{"formula": "TiN(111) with NH adsorbed at 100% of the lattice positions that the next N atoms would occupy", "case": "Ti atom (in I3Ti; bonded to 3 I, and to 3 N of the surface) of the adsorbed product of the step N-H* + TiI4 → N-TiI3* + HI, surface coverage 1.08 nm⁻²", "xc": "PBEsol ΔSCF on r²SCAN+rVV10 geometries", "remark": "its lab check passed, but had no case like this; an idealized termination; its calibration, in a metal, may not carry over; the product may have lower forms; less sure for a transition metal in a compound", "Ti 2p3/2 core-level binding energy relative to EF (calibrated against one experimental peak) [eV]": 455.30}